When the (010) surface of AuCuSn8 (C222) (17.6 Å film) is calculated with DFT-PBE, the ⟨dNN⟩ is 2.797 angstrom, the slab thickness d between the centres of the outermost atoms is 14.52 angstrom and the shortest interatomic distance is 2.726 angstrom. When the (010) face of Ni3Sn3Bi (Cm) (t_film = 8.2 Å) is calculated with r²SCAN+rVV10, the electronic DOS in a window of about ±0.2 eV centered on the Fermi energy is 0.639 states/eV per atom. We ran PET-OMat-S (machine-learned potential) on the (110) face of SnGeSeTe (P4mm) (t_film = 8.9 Å) and found that its surface energy γ is 0.2 J/m^2. When a V_Mg (q = 0) center in Mg2PtSi (P63/mmc) (supercell of 32 atoms) is calculated with DFT (LDA), the electronic DOS in a window of about ±0.4 eV centered on the Fermi energy is 0.204 states/eV per atom. When Mn substituting for Cu in TaNbCo3Cu3 (P-6m2) (16.7% Mn) is calculated with DFT (r2SCAN), the electronic DOS in a window of about ±0.4 eV centered on the Fermi energy is 0.618 states/eV per atom. When a nanosheet of CoBr2 is calculated with MS2, the net spin moment is 1.0 μB/atom. When a Hg_In center (site 1 of 2) in In3Ga2AlP6 (P1) (substituted fraction x = 1/9) is calculated with DFT-PBEsol, the ΔE_sub is 1.3 eV. We ran DFT (r2SCAN) on the (001) surface of Co2GeSi (P21) (4.5 Å film) and found that its work function Φ is 4.6 eV. We ran DFT-PBEsol on a Ti_Ga center in chalcopyrite AgGaTe2 (substituted fraction x = 1/8) and found that its total spin moment per cell is 0.993 μB and its maximum local spin moment is 0.746 μB. We ran DFT-PBE on a Hg_i (q = 0) center in Cs2HgGeCl6 (Amm2) (supercell of 30 atoms) and found that its electronic DOS in a window of about ±0.4 eV centered on the Fermi energy is 0.056 states/eV per atom. When SnGeSi2O8 (C2) is calculated with DFT-PBEsol (remark: doubtful: it includes the strain energy of another functional's geometry), the formation energy is -2.1 eV atom⁻¹. When D022 NbPd3 (I4/mmm) is calculated with DFT (r2SCAN), the electronic DOS in a window of about ±0.2 eV centered on the Fermi energy is 0.443 states/eV per atom and the avg. Fermi velocity vF is 4.840 10⁵ m/s.